Q: What does DFT (PBEsol) give for B2 NiZn (under uniaxial strain of -3.6% in the [001] direction, other dimensions fixed)?
A: The density of states within about 0.2 eV of the Fermi level is 0.512 states/eV per atom, the mean Fermi velocity is 5.254 10⁵ m/s and the uniaxial stress, positive in tension is -6.724 GPa.

Task: estimate the DFT-LDA result for rhombohedral Hf₅CN₄ [R3̄m].
Answer: density of states within about 0.2 eV of the Fermi level 0.274 states/eV per atom

Task: estimate the DFT (PBEsol) result for tetragonal NdAu₂Ge₂ [I4/mmm] (same cell size and shape as NdAu₂Si₂).
Answer: density of states within about 0.2 eV of the Fermi level 1.243 states/eV per atom, spin polarisation near the Fermi level 77.80 % and largest spin moment on one atom 3.085 μB

Task: estimate the PBEsol+SOC result for δ-TiN.
Answer: density of states within about 0.2 eV of the Fermi level 0.402 states/eV per atom and mean Fermi velocity 7.332 10⁵ m/s

Q: What does r2SCAN meta-GGA give for monoclinic ZrMoS₄ [P2/m]?
A: The density of states within about 0.2 eV of the Fermi level is 0.606 states/eV per atom.

Q: What does DFT-LDA give for rhombohedral TaWCSi [R3m]?
A: The density of states within about 0.2 eV of the Fermi level is 0.735 states/eV per atom and the mean Fermi velocity is 4.130 10⁵ m/s.

Task: estimate the PBE+D3(BJ) result for monoclinic SnGeSe₄ [P2/m] (uniaxial strain ∥ [001]: +1%) (remark: doubtful).
Answer: density of states within about 0.2 eV of the Fermi level 0.141 states/eV per atom

Task: estimate the DFT-LDA result for trigonal SnReS₃Se [P3m1].
Answer: density of states within about 0.2 eV of the Fermi level 0.513 states/eV per atom

Task: estimate the DFT (PBE) result for monoclinic Ti₂NbVN₄ [C2/m] (+1.6% biaxial strain in (100), no Poisson relaxation).
Answer: density of states within about 0.2 eV of the Fermi level 0.479 states/eV per atom

Q: What does DFT-LDA give for δ′-NbN [P63/mmc] (started as NiAs type)?
A: The density of states within about 0.2 eV of the Fermi level is 0.316 states/eV per atom and the mean Fermi velocity is 4.432 10⁵ m/s.

Task: estimate the PBE+D3 result for tetragonal LiTl₃Ga₃Bi [P4mm] (sheared by +1.2% between the [110] and [001] axes) (remark: doubtful).
Answer: density of states within about 0.2 eV of the Fermi level 0.262 states/eV per atom

Q: What does DFT-LDA give for Ta2NbN3 [Cm] (-2.4% biaxial strain in the (001) plane) (remark: doubtful)?
A: The density of states within about 0.2 eV of the Fermi level is 0.061 states/eV per atom.

Q: What does LAK give for tetragonal LaPd₂Sb₂ [P4/nmm]?
A: The density of states within about 0.2 eV of the Fermi level is 0.334 states/eV per atom.

Task: estimate the AM05 result for TaGa3 [I4/mmm].
Answer: density of states within about 0.2 eV of the Fermi level 0.217 states/eV per atom

Q: What does RPBE give for cubic Mn₂HgCd [Fm3̄m]?
A: The density of states within about 0.2 eV of the Fermi level is 0.550 states/eV per atom, the mean Fermi velocity is 4.265 10⁵ m/s and the largest spin moment on one atom is 3.701 μB.

Task: estimate the TPSS result for orthorhombic W₃Ge₂Si₄ [Fmm2] (remark: doubtful).
Answer: density of states within about 0.2 eV of the Fermi level 0.113 states/eV per atom

Task: estimate the BLYP result for rhombohedral CoNi₃Sn₄ [R3].
Answer: density of states within about 0.2 eV of the Fermi level 0.679 states/eV per atom

Q: What does LDA (VWN) give for orthorhombic SnTe [Cmcm] (remark: doubtful)?
A: The density of states within about 0.2 eV of the Fermi level is 0.036 states/eV per atom.

Task: estimate the DFT (PBE) result for hexagonal NbMoN₂ [P6₃/mmc] (same cell size and shape as WMoN₂).
Answer: density of states within about 0.2 eV of the Fermi level 0.317 states/eV per atom

Q: What does DFT-LDA give for monoclinic Be₃Cu [C2/m] (biaxially strained by -3% in the (010) plane)?
A: The density of states within about 0.2 eV of the Fermi level is 0.151 states/eV per atom, the energy relative to the unstrained cell is 7.828 meV/atom and the mean in-plane stress, positive in tension is -3.873 GPa.

Task: estimate the r2SCAN meta-GGA result for L12 CuAu₃ (remark: doubtful).
Answer: density of states within about 0.2 eV of the Fermi level 0.244 states/eV per atom

Task: estimate the DFT (PBEsol) result for karelianite (V₂O₃) (biaxially strained by +0.75% in the (0001) plane) (remark: doubtful).
Answer: density of states within about 0.2 eV of the Fermi level 0.315 states/eV per atom and spin polarisation near the Fermi level 34.00 %

Q: What does DFT (PBE) give for 4H-Cu [P6₃/mmc]?
A: The density of states within about 0.2 eV of the Fermi level is 0.317 states/eV per atom and the mean Fermi velocity is 10.33 10⁵ m/s.

Task: estimate the DFT (PBEsol) result for monoclinic HfTa₂W₂Cr [C2/m].
Answer: density of states within about 0.2 eV of the Fermi level 0.466 states/eV per atom

Task: estimate the r2SCAN meta-GGA result for antiperovskite Sc₃InC (remark: doubtful).
Answer: density of states within about 0.2 eV of the Fermi level 0.105 states/eV per atom

Task: estimate the DFT-LDA result for C54 TiSi₂.
Answer: density of states within about 0.2 eV of the Fermi level 0.376 states/eV per atom

Q: What does revPBE give for trigonal PtPdNi₂Si₂ [P3m1]?
A: The density of states within about 0.2 eV of the Fermi level is 0.400 states/eV per atom.

Task: estimate the AM05 result for Fe5Rh4Cu [P4/m].
Answer: density of states within about 0.2 eV of the Fermi level 0.989 states/eV per atom, spin polarisation near the Fermi level -76.51 % and largest spin moment on one atom 3.152 μB

Task: estimate the DFT (PBE) result for full-Heusler Co₂FeSi (remark: doubtful).
Answer: density of states within about 0.2 eV of the Fermi level 0.783 states/eV per atom and spin polarisation near the Fermi level -52.65 %

Task: estimate the DFT (PBEsol) result for rhombohedral Mn₂NiAuSb₂ [R3m].
Answer: density of states within about 0.2 eV of the Fermi level 0.272 states/eV per atom, spin polarisation near the Fermi level 30.24 % and largest spin moment on one atom 3.875 μB

Q: What does rSCAN give for monoclinic Ta₂NbCN₂ [Pm]?
A: The density of states within about 0.2 eV of the Fermi level is 0.211 states/eV per atom.

Task: estimate the DFT (PBEsol) result for tetragonal Sr₂BiNbO₆ [P4/mmm].
Answer: density of states within about 0.2 eV of the Fermi level 0.127 states/eV per atom